Q: What does r2SCAN+rVV10 give for W_n (n = 5) on bare rutile-phase TiO2(110) (lowest form found, unreacted with the surface) (remark: this method missed its lab check; rests on an intact structure that is metastable against reacting with the surface; the program warned about an electronic state; depends on the slab's thickness)?
A: The cluster binding energy per atom vs. separated adatoms on the surface (positive = bound) is 1.91 eV, the energy cost of splitting off one atom as an isolated adatom is 3.11 eV and the fragmentation energy into adsorbed clusters of 3 and 2 atoms is 4.39 eV.

Task: estimate the DFT-r2SCAN result for the (100) surface of HfO2 (Pca21) (polar orthorhombic structure, axes b < c < a, 15.7 Å slab, relaxed in the 1×1 cell, cut between atomic planes 0.17 Å apart, with O outermost on both sides, for the O atom 0.20 Å below the outermost atom) (remark: may depend on the slab's thickness; not fully relaxed).
Answer: outward relaxation relative to the bulk-terminated position 0.18 Å, in-plane displacement from the bulk position 0.53 Å, Bader charge -1.28 e and closest O-Hf contact 1.998 Å

Task: estimate the TASK on r2SCAN geometries result for GaAlAs2 (P-4m2) at a substitutional Si doping level of 1.4×10²¹/cm³ (12.5% of Ga positions) (ordered alloy, periodic array of neutral dopants, at the undoped r2SCAN lattice, no spin-orbit coupling) (remark: not checked against measurements).
Answer: VBM energy of the doped crystal relative to the pristine VBM, after alignment at the host cores -0.096 eV, remaining spectral weight at the top of the valence band 97 %, Si character of the VBM 0.6 %, change in CBM energy due to doping, with the host atom cores as reference -0.212 eV, conduction-band-edge spectral weight after doping 96 % and proportion of the CBM wavefunction residing on Si 7.6 %

Task: estimate the rev-vdW-DF2 result for CH3NH* → CH2NH* + H* on Al/Cu-terminated θ-CuAl2(101) (remark: not checked against measurements).
Answer: ΔE_rxn (species adsorbed separately) 0.54 eV

Task: estimate the DFT-HSE06 result for the Mg_C–H_i pair in C (Fd-3m, No. 227) (charge 0, spin 1/2, about Cs symmetry, nucleus: Mg with 1 H at 1.56 Å and 10 C at 1.80 to 2.49 Å, part of the defect, 1.8 Å from the atom with the most spin) (remark: the isotropic part lacks core polarization).
Answer: isotropic hyperfine constant a(²⁵Mg) 15.6 MHz and ²⁵Mg axial hyperfine parameter b (A∥ = a + 2b) -7.45 MHz

Q: What does r2SCAN+rVV10 give for the band of the antisymmetric La-O stretch of OH bonded to La (one mode per cell) at the reacting site before the step La-O-H* + Hf(NMe2)4 → La-O-Hf(NMe2)3* + HNMe2 (earlier: LaCp3 binds at O-H and loses Cp as CpH, then H2O replaces the grafted group's Cp with OH, releasing CpH (twice)) on α-cristobalite SiO2(101) with 4.9 single silanols per nm² (1.6 nm² cell) (remark: other bonds also changed, which the equation doesn't show; less sure, as it couples to atoms that were held)?
A: The share of the assigned vibration in the band is 71 %.

Q: What does RPBE give for Cu (Fm-3m, No. 225) (in shear on (111) along [1-10], other stresses relaxed) (remark: not checked against measurements)?
A: The critical engineering shear strain at the stress peak is 12.2 %.

Task: estimate the r2SCAN+rVV10 result for the etch step (*N)(*O)2SiF + HF(g) → (*N)(*O)SiF2 + *OH (HF breaking the Si-O back bond) on amorphous Si2N2O with NH2, OH and NH surface densities of 1.7, 3.4 and 3.4 nm⁻², respectively (at the Si that starts bonded to F at 1.59, O at 1.62, O at 1.62 and N at 1.70 Å, whose 1.62 Å bond breaks, 1.18 nm² cell) (remark: its edge-sharing tetrahedra may be unusually reactive; one patch of a glass that a learned potential made; one site of one small amorphous model; the surface is metastable, as it has a lower form).
Answer: out-of-plane dipole change per cell with the reaction products still adsorbed (relative to the surface before reaction, positive outwards) 0.07 e Å

Q: What does DFT-HSE06 give for the La_Al–O_i pair in sapphire (Al2O3) (in its lowest form at each charge) (remark: not checked against measurements)?
A: The trap level E_t − E_v (0/-2) is 4.29 eV, the pressure coefficient of ε(0/-2) − E_V is 7 meV/GPa and the rate of change with pressure of E_C − E_T for the (0/-2) level is 45 meV/GPa.

Q: What does harmonic transition-state theory on RPBE//rev-vdW-DF2 give for the reaction Ir(C2H4)2(Cp)* → Ir(C2H4)2* + (Cp)* on Ir(211) (remark: an adsorbate's ring lies on the surface, and has nearly left its metal; the saddle has no imaginary mode on a rigid slab; it probably has a faster way to split)?
A: The log10 of the forward rate coefficient in s⁻¹ at 200 °C is 12.4, the log10 of the forward rate coefficient in s⁻¹ at 300 °C is 12.4 and the log10 of the forward rate coefficient in s⁻¹ at 400 °C is 12.4.

Task: estimate the optB86b-vdW on r2SCAN geometries result for Ti solute in RuSi (Pm-3m, No. 221) (rich limits set by the pure elements or spontaneous vacancies, ignoring other compounds) (remark: the same calculation in r2SCAN missed its lab check; this route is in doubt).
Answer: equilibrium E_a for Ru-vacancy-assisted diffusion from the ground-state site, Ru-rich 6.66 eV and equilibrium activation energy for diffusion by the Ru vacancy mechanism, relative to its most stable site (Si-rich limit) 4.86 eV

Task: estimate the PBEsol on r2SCAN geometries result for a Ca_Nb center in NbC (Fm-3m, No. 225) (remark: not checked against measurements; the ideal crystal is unstable in this method).
Answer: solution energy of Ca relative to bulk Ca and bulk Nb 2.26 eV